compound & space group & theory & result \\
\hline
SrMg₃Ir & Pm3̄m, #221 & r2SCAN & average Bader volume of Sr 24.0 Å^3; average Bader volume of Mg 11.3 Å^3; average Bader volume of Ir 71.7 Å^3 \\
KCuThS₃ & Cmcm, #63 & r2SCAN+SOC & VB spin splitting 0.00 meV; spin-splitting parameter α of the valence band 0.00 eV Å; conduction-band spin splitting 0.00 meV; CB spin-splitting coefficient α 0.00 eV Å \\